| Formula | Space group | Case | Functional | Remark | Result |
|---|---|---|---|---|---|
| hexagonal YSH | P63/mmc | -2% biaxial strain in the (11-20) plane | PET-OMat-S (machine-learned potential) | - | energy relative to the unstrained cell 8.099 meV/atom; mean in-plane stress, positive in tension -4.372 GPa |
| tetragonal Pt2Cu5Ni | I4/mmm | +1% biaxial strain in the (100) plane | HSE06 | - | energy relative to the unstrained cell 2.065 meV/atom; mean in-plane stress, positive in tension 2.638 GPa |
| chalcopyrite cadmium germanium phosphide | I-42d | +1% biaxial strain in the (001) plane, other dimensions held | SCAN+rVV10 | - | energy relative to the unstrained cell 2.202 meV/atom; mean in-plane stress, positive in tension 1.668 GPa |
| trigonal Pd2In3 | P-3m1 | -2% uniaxial strain along [11-20] | PET-OMat-S (machine-learned potential) | - | energy relative to the unstrained cell 1.970 meV/atom; uniaxial stress, positive in tension -1.476 GPa |
| L12 Fe3Ga | - | +4.5% shear strain between [001] and [110] | PET-OMat-S (machine-learned potential) | - | energy relative to the unstrained cell 8.513 meV/atom; shear stress 4.981 GPa |
| rhombohedral BeCd3S2Se2 | R3m | +1% biaxial strain in the (10-10) plane | PET-MAD-S 1.6 (machine-learned potential) | - | energy relative to the unstrained cell 1.427 meV/atom; mean in-plane stress, positive in tension 0.928 GPa |
| tetragonal AcZn2VN4 | I-42m | +2% uniaxial strain along [001] | r2SCAN+rVV10+SOC | - | energy relative to the unstrained cell 1.305 meV/atom; uniaxial stress, positive in tension 1.542 GPa |
| tetragonal In4AsPSb2 | I-4 | +2% uniaxial strain along [001] | MACE-MPA-0+D3(BJ) (machine-learned potential) | - | energy relative to the unstrained cell 1.080 meV/atom; uniaxial stress, positive in tension 0.578 GPa |
| orthorhombic Al2Ga2SbAs3 | Pmm2 | -0.75% biaxial strain in the (001) plane | r2SCAN | - | energy relative to the unstrained cell 0.971 meV/atom; mean in-plane stress, positive in tension -0.862 GPa |
| hexagonal boron phosphide | P-6m2 | -1% uniaxial strain along [1-100] | rVV10 | - | energy relative to the unstrained cell 1.939 meV/atom; uniaxial stress, positive in tension -3.704 GPa |
| trigonal In2Ga2As3Sb | P3m1 | +0.8% uniaxial strain along [1-100] | GFN1-xTB (tight binding) | - | energy relative to the unstrained cell 0.132 meV/atom; uniaxial stress, positive in tension 0.308 GPa |
| orthorhombic Ga3AlPAs3 | Pmm2 | +3% biaxial strain in the (001) plane | r2SCAN | - | energy relative to the unstrained cell 15.04 meV/atom; mean in-plane stress, positive in tension 3.495 GPa |
| Li4RaSb2 | R-3m | -0.5% biaxial strain in the (0001) plane | revTPSS | - | energy relative to the unstrained cell 0.306 meV/atom; mean in-plane stress, positive in tension -0.380 GPa |
| rhombohedral Zn2GaAl3O8 | R-3m | +1.2% biaxial strain in the (0001) plane | PBEsol | - | energy relative to the unstrained cell 3.468 meV/atom; mean in-plane stress, positive in tension 4.706 GPa |
| rhombohedral Pb4CdSTe4 | R-3m | +3% uniaxial strain along [1-100] | LDA | - | energy relative to the unstrained cell 4.283 meV/atom; uniaxial stress, positive in tension 1.525 GPa |
| Mg2Cd2Hg2TeS5 | C2 | -3% uniaxial strain along [010] | MACE-MPA-0 (machine-learned potential) | - | energy relative to the unstrained cell 1.491 meV/atom; uniaxial stress, positive in tension -0.559 GPa |
| trigonal Ga6N2P3As | P3m1 | +3% biaxial strain in the (0001) plane | MACE-MPA-0 (machine-learned potential) | - | energy relative to the unstrained cell 14.89 meV/atom; mean in-plane stress, positive in tension 4.146 GPa |
| Rb2TeO2F4 | I4/m | -2.4% uniaxial strain along [001], other dimensions held | LDA | - | energy relative to the unstrained cell 3.848 meV/atom; uniaxial stress, positive in tension -0.853 GPa |
| orthorhombic germanium(IV) sulfide | Fdd2 | +1.6% uniaxial strain along [010], other dimensions held | PBEsol | - | energy relative to the unstrained cell 1.052 meV/atom; uniaxial stress, positive in tension 0.762 GPa |
| trigonal Mo3S3Se2Te | P3m1 | -0.8% uniaxial strain along [1-100] | LDA | - | energy relative to the unstrained cell 0.710 meV/atom; uniaxial stress, positive in tension -1.547 GPa |
| tetragonal tin(IV) selenide | I-42d | -4.5% uniaxial strain along [110] | PBEsol | doubtful: it relaxed to a cell whose proportions differ from the given one's by over 8% | energy relative to the unstrained cell 2.967 meV/atom; uniaxial stress, positive in tension -0.839 GPa |
| Rb4I3BrF4 | Amm2 | +0.5% uniaxial strain along [001] | WC | - | energy relative to the unstrained cell 0.139 meV/atom; uniaxial stress, positive in tension 0.314 GPa |
| monoclinic BeCdSe2 | Cm | -1.5% biaxial strain in the (010) plane | PET-OMat-S (machine-learned potential) | - | energy relative to the unstrained cell 3.642 meV/atom; mean in-plane stress, positive in tension -1.722 GPa |
| BeO | I4/m | +1.5% biaxial strain in the (001) plane | r2SCAN | - | energy relative to the unstrained cell 4.008 meV/atom; mean in-plane stress, positive in tension 5.647 GPa |
| InAl2P3 | Imm2 | -1.2% biaxial strain in the (001) plane | SevenNet-0 (machine-learned potential) | - | energy relative to the unstrained cell 2.152 meV/atom; mean in-plane stress, positive in tension -1.278 GPa |
| rhombohedral InGa4P2As3 | R3m | +2.4% biaxial strain in the (0001) plane, other dimensions held | PBEsol | - | energy relative to the unstrained cell 13.42 meV/atom; mean in-plane stress, positive in tension 3.733 GPa |
| InGaSTe | Pm | +2% biaxial strain in the (001) plane, other dimensions held | LDA | - | energy relative to the unstrained cell 3.908 meV/atom; mean in-plane stress, positive in tension 1.176 GPa |
| beta-tin | I41/amd | -2.4% uniaxial strain along [100] | PBEsol | doubtful | energy relative to the unstrained cell -1.250 meV/atom |
| Mg2CdHgZn2Te6 | P2 | +1.2% biaxial strain in the (001) plane | PET-OMat-S (machine-learned potential) | - | energy relative to the unstrained cell 2.034 meV/atom; mean in-plane stress, positive in tension 0.905 GPa |
| rhombohedral ordered In0.75Al0.25P | R3m | +0.75% shear strain between [11-20] and [0001] | MACE-MPA-0 (machine-learned potential) | - | energy relative to the unstrained cell 0.119 meV/atom; shear stress 0.203 GPa |
| orthorhombic Ca2HgF6 | Immm | +2.4% biaxial strain in the (001) plane, other dimensions held | PET-MAD-S 1.6 (machine-learned potential) | - | energy relative to the unstrained cell 9.257 meV/atom; mean in-plane stress, positive in tension 4.265 GPa |
| zinc-blende ZnS | - | -1% uniaxial strain along [001] | PBEsol | - | energy relative to the unstrained cell 0.395 meV/atom; uniaxial stress, positive in tension -0.572 GPa |